Simulation summary

bare Mo(110) surface, surface Mo atom (bonded to H and 10 Mo, and to Si of the adsorbate; level with the adsorbate-free surface's top heavy atom) beside the adsorbed product of the step SiHMe3 → SiMe3* + H*, surface coverage 0.89 nm⁻² by r2SCAN ΔSCF on r2SCAN+rVV10 geometries (remark: its lab check passed, but had no case like this; the product may have lower forms) => Mo 3d5/2 BE (vs. EF, one-point calibration to experiment) 227.71 eV, Mo 3d5/2 CLS relative to the substrate component -0.19 eV, initial-state part of BE(Mo 3d5/2) − BE(substrate Mo 3d5/2) -0.10 eV, ΔBE_final(Mo 3d5/2) vs. substrate peak -0.09 eV